F solute at the fcc Ir Σ3 (111)[1-10] STGB (coherent twin), on Ir sites, solute coverage 1.3 atoms/nm²; PBEsol + Landauer transport (remark: the same calculation in r2SCAN missed its lab check on pure metals' clean boundaries; may not be converged); increase in resistance-area product over the clean boundary: 0.132 fΩ m²; specific resistance (resistance × area): 0.229 fΩ m²; 1 − T̄ (T̄ = mean electron transmission probability): 30.5 %; conductance per area from the Landauer formula: 1.332 ×10¹⁵ S/m²
Al at the Σ3 (112)[1-10] coherent twin boundary in bcc W, on W sites, solute coverage 8.13 atoms/nm²; PBEsol + Landauer transport (remark: the same calculation in r2SCAN missed its lab check on pure metals' clean boundaries; may not be converged); increase in resistance-area product over the clean boundary: 0.643 fΩ m²; specific resistance (resistance × area): 1.61 fΩ m²; 1 − T̄ (T̄ = mean electron transmission probability): 59.7 %; conductance per area from the Landauer formula: 0.3714 ×10¹⁵ S/m²